Computed values

SnCl3I + HI → SnCl2I2 + HCl protolysis transition state in the gas phase, singlet path by ωB97X-D3(BJ) -> breaking Sn–Cl bond length 2.50 Å, MBO(Sn–Cl) for the breaking bond 0.65, breaking H–I bond length 1.88 Å, MBO(H–I) for the breaking bond 0.49, Sn-I distance (forming bond) 2.92 Å, Mayer bond order of the developing tin–iodine bond 0.64